First-principles data

Task: estimate the r²SCAN+rVV10 result for one HF molecule in Si28B6P4O75 glass (a borophosphosilicate with Si, B and P in the atomic proportions 14:3:2) (at one cell's bottleneck, in a ring of 7 Si, 1 B, 3 P and 11 O atoms, centred 2.33 Å from the nearest atom of the undisturbed glass, closest contact H to O 1.65 Å, at the transition state) (remark: the glass is a bond-switching model; for the intact gas, which may also react with the glass).
Answer: ω_harm of the guest (highest mode, fixed host) 3380 cm-1, 2nd highest harmonic frequency of the guest (host atoms fixed) 850 cm-1, 3rd highest harmonic frequency of the guest (host atoms fixed) 730 cm-1, rigid-host harmonic frequency ω of guest mode 4 (in descending order of frequency) 250 cm-1 and rigid-host harmonic frequency ω of guest mode 5 (in descending order of frequency) 190 cm-1

Q: What does r²SCAN+rVV10 give for one NH3 molecule in a-GeO2 (at one cell's lowest site, centred 2.49 Å from the nearest atom of the undisturbed glass, closest contact H to O 1.98 Å, at rest) (remark: a learned potential made the glass)?
A: The ω_harm of the guest (highest mode, fixed host) is 3510 cm-1, the 2nd highest harmonic frequency of the guest (host atoms fixed) is 3470 cm-1, the 3rd highest harmonic frequency of the guest (host atoms fixed) is 3370 cm-1, the rigid-host harmonic frequency ω of guest mode 4 (in descending order of frequency) is 1620 cm-1, the rigid-host harmonic frequency ω of guest mode 5 (in descending order of frequency) is 1600 cm-1 and the rigid-host harmonic frequency ω of guest mode 6 (in descending order of frequency) is 1290 cm-1.

Task: estimate the r²SCAN+rVV10 result for one H2 molecule in a-Sc2O3 (at one cell's lowest site, centred 2.11 Å from the nearest atom of the undisturbed glass, closest contact H to O 2.06 Å, at rest) (remark: a learned potential made the glass; bonds of the glass change; for the intact gas, which may also react with the glass).
Answer: ω_harm of the guest (highest mode, fixed host) 4140 cm-1, 2nd highest harmonic frequency of the guest (host atoms fixed) 730 cm-1, 3rd highest harmonic frequency of the guest (host atoms fixed) 580 cm-1, rigid-host harmonic frequency ω of guest mode 4 (in descending order of frequency) 530 cm-1, rigid-host harmonic frequency ω of guest mode 5 (in descending order of frequency) 400 cm-1 and rigid-host harmonic frequency ω of guest mode 6 (in descending order of frequency) 340 cm-1

Q: What does r²SCAN+rVV10 give for one triplet O2 molecule in a-ZrSiO4 (at one cell's lowest site, centred 2.43 Å from the nearest atom of the undisturbed glass, closest contact O to O 2.44 Å, at rest) (remark: a learned potential made the glass; the search can miss sites where the gas takes an electron or reacts)?
A: The ω_harm of the guest (highest mode, fixed host) is 1590 cm-1, the 2nd highest harmonic frequency of the guest (host atoms fixed) is 240 cm-1, the 3rd highest harmonic frequency of the guest (host atoms fixed) is 200 cm-1, the rigid-host harmonic frequency ω of guest mode 4 (in descending order of frequency) is 170 cm-1, the rigid-host harmonic frequency ω of guest mode 5 (in descending order of frequency) is 120 cm-1 and the rigid-host harmonic frequency ω of guest mode 6 (in descending order of frequency) is 120 cm-1.

Q: What does r²SCAN+rVV10 give for one N2 molecule in a-GeS2 (at one cell's lowest site, centred 3.78 Å from the nearest atom of the undisturbed glass, closest contact N to S 3.28 Å, at rest) (remark: a learned potential made the glass)?
A: The ω_harm of the guest (highest mode, fixed host) is 2490 cm-1, the 2nd highest harmonic frequency of the guest (host atoms fixed) is 110 cm-1, the 3rd highest harmonic frequency of the guest (host atoms fixed) is 90 cm-1, the rigid-host harmonic frequency ω of guest mode 4 (in descending order of frequency) is 60 cm-1, the rigid-host harmonic frequency ω of guest mode 5 (in descending order of frequency) is 60 cm-1 and the rigid-host harmonic frequency ω of guest mode 6 (in descending order of frequency) is 40 cm-1.

Q: What does r²SCAN+rVV10 give for one triplet O2 molecule in a-Al3O3N (at one cell's bottleneck, centred 1.4 Å from the nearest atom of the undisturbed glass, closest contact O to Al 1.93 Å, at the transition state) (remark: a learned potential made the glass; bonds of the glass change; the search can miss sites where the gas takes an electron or reacts; for the intact gas, which may also react with the glass; the gas reacts beyond the saddle; the gas is partly an ion, which semilocal DFT favours; some of the gas's spin passes to the glass; a lower path may be missing)?
A: The ω_harm of the guest (highest mode, fixed host) is 1020 cm-1, the 2nd highest harmonic frequency of the guest (host atoms fixed) is 510 cm-1, the 3rd highest harmonic frequency of the guest (host atoms fixed) is 400 cm-1, the rigid-host harmonic frequency ω of guest mode 4 (in descending order of frequency) is 330 cm-1 and the rigid-host harmonic frequency ω of guest mode 5 (in descending order of frequency) is 290 cm-1.

Q: What does r²SCAN+rVV10 give for one Ar atom in a-CaMgSi2O6 (at one cell's bottleneck, in a ring of 1 Ca, 2 Mg, 3 Si and 6 O atoms, centred 1.97 Å from the nearest atom of the undisturbed glass, closest contact Ar to O 2.52 Å, at the transition state) (remark: a learned potential made the glass; bonds of the glass change)?
A: The ω_harm of the guest (highest mode, fixed host) is 280 cm-1 and the 2nd highest harmonic frequency of the guest (host atoms fixed) is 190 cm-1.

Task: estimate the r²SCAN+rVV10 result for one N2 molecule in a-GeSe2 (at one cell's bottleneck, centred 2.02 Å from the nearest atom of the undisturbed glass, closest contact N to Se 3.01 Å, at the transition state) (remark: a learned potential made the glass).
Answer: ω_harm of the guest (highest mode, fixed host) 2460 cm-1, 2nd highest harmonic frequency of the guest (host atoms fixed) 210 cm-1, 3rd highest harmonic frequency of the guest (host atoms fixed) 140 cm-1, rigid-host harmonic frequency ω of guest mode 4 (in descending order of frequency) 120 cm-1 and rigid-host harmonic frequency ω of guest mode 5 (in descending order of frequency) 100 cm-1